Simulation summary

rock-salt CaO (space group Fm-3m), (100) surface by r²SCAN => valence band maximum below the vacuum level 4.25 eV
Ba2LaCu2TaO8 (space group P4/mmm), (103) surface by r²SCAN => valence band maximum below the vacuum level 4.90 eV
YSb3S6 (space group P21/m, No. 11), (001)-oriented surface by r²SCAN => valence band maximum below the vacuum level 6.00 eV
AgMgGaTe3 (space group Cc), (010) surface by r²SCAN => valence band maximum below the vacuum level 5.41 eV